r²SCAN gives Ru2Yb in P6_3/mmc a states at the Fermi level per eV per atom of its element (Yb 5d) of 0.29, a states at the Fermi level per eV per atom of its element (Yb 4f) of 2.54 and a states at the Fermi level per eV per atom of its element (Ru 4d) of 1.07.
r²SCAN gives IrFe2Mn in P4/mmm a states at Fermi level with spin-orbit coupling of 0.47 per eV per atom and a cohesive energy with spin-orbit coupling of 4.90 eV/atom.
r2SCAN+rVV10 gives Rb3CeSb2Te6 in C2/m a mean electron mass of 4.30 m_e.
r2SCAN+rVV10 predicts that C12H9F3N2Si in P-1 has an energy of formation of -0.41 eV/atom.
r²SCAN gives TaPd6Cu5 in Cmmm a volume of 13.7 Å³/atom.
r²SCAN gives Rh4Sn3Ge in Pm a nearest neighbours (Rh–Ge) of 2.49 Å and a nearest neighbours (Rh–Sn) of 2.59 Å.
r2SCAN shifted to the HSE06 gap predicts that TlSr2ScO5 in Ima2 has a calculated onset above band gap of 0.71 eV, an onset of direct absorption at 10 per μm of 3.43 eV, a direct absorption at 589 nm of 0.00 per μm and an efficiency of an ideal solar cell 0.5 μm thick by direct absorption of 7.1 %.
r²SCAN predicts that In7Au4La3 in C2/m has an elastic constant (C11) of 134 GPa, an elastic constant (C12) of 46.9 GPa, an elastic constant (C13) of 45.9 GPa, an elastic constant (C22) of 133 GPa, an elastic constant (C23) of 64.6 GPa and an elastic constant (C33) of 119 GPa.
r²SCAN predicts that Rh4HfSc2Y in R-3m has a shear modulus of 27.7 GPa, a Young's modulus of 78.2 GPa, a Poisson ratio of 0.41, a density of 9.05 g/cm³, a hydrostatic bulk modulus of 145 GPa and a universal anisotropy index of 3.2.
r²SCAN gives quaternary Heusler GaCoFeMn a volume of 12.1 Å³/atom.
r2SCAN+rVV10 gives Eu2HI2F in P-4m2 an electron density of states mass of 0.67 m_e, an effective density of conduction states at 300 K of 1.4e+19 per cm³, a distance to the next conduction band of its spin of 0.63 eV, a distance to the conduction bottom of the other spin of 0.52 eV, a distance to the next valence band of its spin of 0.00 eV and a distance to the valence top of the other spin of 2.78 eV.
r2SCAN+U predicts that CrAg2H2F8 in C2/m has a calculated whole band gap of the insulating spin of 4.41 eV.
r2SCAN+rVV10 predicts that NpI3Br in Cmcm has a distance to the next valence band of its spin of 0.00 eV.
HSE predicts that V3Rb2CsF12 in P-1 has a calculated least direct gap of 3.33 eV.
r²SCAN predicts that TiPd2Bi in P4/mmm has a resistivity times mean free path along worst axis of 15.5 ×10⁻¹⁶ Ω m².
r²SCAN gives AuCoGe2 in R-3m a colour CIELAB (L*) of 78, a colour CIELAB (a*) of -1, a colour CIELAB (b*) of -1 and a colour CIELAB (C*) of 2.
r²SCAN gives Zn12Sc in I4/mmm (remark: metallic, and in good metals electrons carry most of the heat) an electronic thermal conductivity by Wiedemann Franz at 300 K of 69 W/(m K), a bulk over shear modulus of 1.68, a longitudinal sound speed of 4.93 km/s, a transverse sound speed of 2.84 km/s, a mean sound speed of 3.15 km/s, a Debye temperature of 383 K and a minimum lattice thermal conductivity of 0.98 W/(m K).
r²SCAN gives YZr2Ga6 in P6/mmm an absorption of a small sphere in water (400 to 700 nm) of 12 μm²/μm³ and an absorption of a small sphere in water (700 to 1350 nm) of 4.6 μm²/μm³.
r²SCAN predicts that Sc6RuCu5 in Cmmm has a colour CIELAB (L*) of 71, a colour CIELAB (a*) of 0.00, a colour CIELAB (b*) of 3 and a colour CIELAB (C*) of 3.
r2SCAN+U shifted to the HSE06 gap gives AlMnLiF6 in P-31c an onset of direct absorption at 1 per μm of 7.38 eV, a calculated onset above band gap of 0.59 eV, an onset of direct absorption at 10 per μm of 9.86 eV, a direct absorption at 589 nm of 0.00 per μm and an efficiency of an ideal solar cell 0.5 μm thick by direct absorption of 0.0 %.
r2SCAN+rVV10 predicts that C10H10Br2Cl4CuN2 in P-1 has a net moment of 0.03 μB/atom.
r²SCAN gives YPtAl in P21/m a states at the Fermi level of 0.54 per eV per atom.
r²SCAN gives Y3AsP2 in P-3m1 a calculated band gap of 0.00 eV.
r2SCAN shifted to the HSE06 gap gives PtSbAs in P2_13 a direct absorption at 589 nm of 50 per μm and an efficiency of an ideal solar cell 0.5 μm thick by direct absorption of 5.6 %.
r2SCAN+rVV10 predicts that Sn2CaTe3 in P-3m1 has a bulk over shear modulus of 1.61, a longitudinal sound speed of 3.79 km/s, a transverse sound speed of 2.21 km/s, a mean sound speed of 2.45 km/s, a Debye temperature of 229 K and a minimum lattice thermal conductivity of 0.45 W/(m K).
r²SCAN predicts that Hf3Ba2O8 in C2/m has a shear modulus of 42.3 GPa, a Young's modulus of 113 GPa, a Poisson ratio of 0.33, a density of 7.31 g/cm³, a hydrostatic bulk modulus of 109 GPa and a universal anisotropy index of 1.1.
r2SCAN+rVV10 gives CrMn2S6 in C2/m a states at the Fermi level per eV per atom of its element (Mn 3d) of 0.048, a states at the Fermi level per eV per atom of its element (Cr 3d) of 0.51 and a states at the Fermi level per eV per atom of its element (S 3p) of 0.33.
r2SCAN+rVV10 gives TaBa3P4 in Pnma a states at Fermi level with spin-orbit coupling of 0.11 per eV per atom.
r²SCAN gives RhNi3Sr2Sb4 in P-4m2 an electrons per atom (filled shells, Sb 5p) of 3.8 and a band centre from the Fermi level (filled shells, Sb 5p) of -3.56 eV.
r2SCAN+rVV10 predicts that C7H6O5 in P2_1/c has a mean Bader basin volume (C) of 8.4 Å³, a mean Bader basin volume (H) of 3.2 Å³ and a mean Bader basin volume (O) of 15.7 Å³.
HSE predicts that ordered Hg0.5Zn0.5S in R3m has a calculated band gap of 1.39 eV.
r²SCAN gives GaAu5Sc6 in Cmmm a field gradient Vzz (Ga) of 1.57 ×10²¹ V/m², a field gradient's asymmetry (Ga) of 0.09, a quadrupole coupling size (Ga) of 6.48 MHz and a highest NQR line (Ga) of 3.24 MHz.